Calculated properties

formula	system	theory	remark	result
β-Si3N4(0001) with 6.0 NH2 and 6.0 NH per nm²	band of the bend of NH bonded to two Si (the higher in wavenumber of 2 such; one mode per cell) at the reacting site before the step N-MoF5* + NH3 → N-MoF4(NH2)* + HF (earlier: MoF6 binds at N-H and loses F as HF; one surface proton had also moved), 1.5 nm² cell	PBEsol	not checked against measurements; rough, from few k-points	infrared intensity (per cell, summed over both in-plane directions) 200 km/mol
alpha-quartz SiO2(10-10) carrying 7.6 vicinal silanols per square nanometre	band of the rock of CH3 bonded to Si (the highest in wavenumber of 3 such; 3 modes per cell) at the reacting site after the step O-H* + SiMe3(NMe2) → O-SiMe3* + HNMe2, 1.3 nm² cell	HSE06-D3(BJ)	not checked against measurements; the product may have lower forms	infrared intensity (per cell, field normal to the surface) 78 km/mol
Ru(0001), with a quarter layer of O in hcp hollows (2×2)	band of the rock of CH3 bonded to N (the highest in wavenumber of 3 such; one mode per cell) at the reacting site after the step SiMe3(NMe2) → SiMe3* + NMe2*, 1.0 nm² cell	rev-vdW-DF2	not checked against measurements; the product may have lower forms	infrared intensity (per cell, field normal to the surface) 1.1 km/mol
adsorbate-free Au(111)	band of the symmetric Si-C stretch of CH3 bonded to Si (one mode per cell) at the reacting site after the step SiMe3(NMe2) → SiMe3* + NMe2*, 1.2 nm² cell	rev-vdW-DF2	not checked against measurements; the real surface's full reconstruction is left out; the product may have lower forms	infrared intensity (per cell, field normal to the surface) 12 km/mol
dimerized Si(100) slab (2×1 reconstruction, one terminal H per dimer atom)	band of the C-C stretch of CH3 bonded to C (mixed with the wag of CH2 bonded to C and Si; one mode per cell) at the reacting site after the step Si-H* + Si(nPr)(OMe)3 → Si-Si(nPr)(OMe)2* + MeOH, 1.2 nm² cell	PBEsol	not checked against measurements; the product may have lower forms	infrared intensity (per cell, field normal to the surface) 0.3 km/mol
hydroxylated monoclinic HfO2(001), with 7.6 bridging OH per nm²	band of the bend of OH bonded to two Hf (mixed with the antisymmetric Hf-O stretch of O bonded to three Hf; the 4th highest in wavenumber of 4 such; one mode per cell) at the reacting site before the step O-H* + (O)2HfCl2* → (O)3HfCl* + HCl (earlier: HfCl4 binds at O-H and loses Cl as HCl, then the grafted group loses Cl as HCl to another O-H; one surface proton had also moved), 1.1 nm² cell	PBEsol	not checked against measurements; less sure, as it couples to atoms that were held	infrared intensity (per cell, field normal to the surface) 17 km/mol
adsorbate-free Ir(111)	band of the symmetric C-H stretch of CH3 bonded to Ir (one mode per cell) at the reacting site after the step Pt(MeCp)Me3 → Pt(MeCp)Me2* + Me*, 1.0 nm² cell	r²SCAN+rVV10	not checked against measurements; other bonds also changed, which the equation doesn't show; the product may have lower forms	infrared intensity (per cell, field normal to the surface) 3.2 km/mol
amorphous InGaZnO4 slab bearing 6.9 OH per square nanometer of surface	band of the antisymmetric Zr-O stretch of OH bonded to In and Zr (mixed with the bend of OH bonded to In and Zr; one mode per cell) at the reacting site after the step O-ZrCl3* + H2O → O-ZrCl2(OH)* + HCl (earlier: ZrCl4 binds at O-H and loses Cl as HCl), 1.2 nm² cell	r²SCAN+rVV10	not checked against measurements; one small patch, and a learned potential made the glass; other bonds also changed, which the equation doesn't show; the product may have lower forms	infrared intensity (per cell, field normal to the surface) 6.5 km/mol